Simulation summary

monoclinic K3PuO4(OH)2·2H2O (P21/c) was studied in r²SCAN+U, where its E_form equals -1.71 eV/atom.
Within r²SCAN, LaAlGe2 (P-3m1) is found to have an E_form of -0.62 eV/atom.
orthorhombic HfTaGa (Ima2) was studied in r²SCAN, where its E_form equals -0.40 eV/atom.
trigonal CsAgPuCl6 (P-31c) was studied in r²SCAN+U, where its E_form equals -1.81 eV/atom.
monoclinic NiSiAsP2 (Cm) was studied in r²SCAN, where its E_form equals -0.23 eV/atom.
hexagonal RaTl3 (P63/mmc) was studied in r²SCAN, where its E_form equals -0.33 eV/atom.
Within r²SCAN+rVV10, cubic DyPo (Fm-3m) is found to have an E_form of -1.12 eV/atom.
orthorhombic FeNi5Ir6 (Immm) was studied in r²SCAN, where its E_form equals 0.01 eV/atom.
Within r²SCAN+rVV10, LiSnCl3 (R3c) is found to have an E_form of -1.56 eV/atom.
Within r²SCAN+rVV10, GaSiTe (R-3m) is found to have an E_form of -0.25 eV/atom.
Within r²SCAN, tetragonal Sc3Ir2Ga (P4/mmm) is found to have an E_form of -0.97 eV/atom.
monoclinic Sc6Si2BiSe3 (C2/m) was studied in r²SCAN, where its E_form equals -1.32 eV/atom.